Simulation summary

compound, space group, system, functional, ΔH_f [eV/atom], experiment
Cd1 Rb2 Se4 Si1, "I-42m, #121", -, DFT (r2SCAN), -1.0, -
Zn8Ge3Si4CP16, I-4, -, r2SCANh, -0.3, -
Pr1 Te4 Tl1, "P4/nbm, #125", -, r2SCANh, -0.9, -
Bi3 Br2 Na1 O4, "Amm2, #38", -, DFT (r2SCAN), -1.4, -
Br5 Cs2 Mn1, "P4/mmm, #123", -, r2SCAN+rVV10, -1.6, -
YPd7Au4, P4/mmm, -, DFT (r2SCAN), -0.4, -
Ba1 Bi1 Pt2 Sn1, "P21/m, #11", -, r2SCAN+rVV10, -0.8, -
Ag16 Al7 Ga8 Se32 Y1, "I-4, #82", -, HSEsol, -0.7, -
Nb2Se, P4/nmm, -, optB86b-vdW, -0.5, -
Ga1 In31 N32, "Pm-3m, #221", -, r2SCANh, 0.1, -
C23 F1 Hf16 Ta8, "Cm, #8", spin polarization neglected, DFT (r2SCAN), -1.0, -
Ti(SeO3)2, P21/c, -, DFT (r2SCAN), -1.6, -
AgAu5Ga, P4/mmm, -, DFT (r2SCAN), -0.1, -
orthorhombic indium monosulfide, -, -, vdW-DF3-opt2, -0.6, formation enthalpy = -133.9 kJ/mol (298 K)
Ca3 Ni1 Sr1, "P-1, #2", -, r2SCAN+rVV10, 0.0, -
Al5 Nd1 Ni2, "Immm, #71", -, DFT (r2SCAN), -0.6, -